Computed values

At the PBEsol level, Pb$_\text{Sn}$ in fluorite-type PtSn$_2$ (Fm$\bar{3}$m, no. 225) (1 of 16 replaced) shows a substitution energy of 0.52 eV. At the HSE06 level, Sb substituting for Cr in WCr4Al (F-43m) (1 in 16) (remark: doubtful: it includes the strain energy of another functional's geometry) shows a substitution energy of 0.82 eV. According to r²SCAN, Sn$_\text{As}$ (site 1 of 4) in trigonal AlAs$_4$In$_5$N$_2$ (P3m1, no. 156) (1 of 12 replaced) has a substitution energy of 1.71 eV. According to r2SCAN+rVV10, Si$_\text{Al}$ (site 2 of 2) in monoclinic Al$_2$As$_3$Ga$_3$P$_2$ (Cm, no. 8) (1 of 6 replaced) has a substitution energy of 2.13 eV.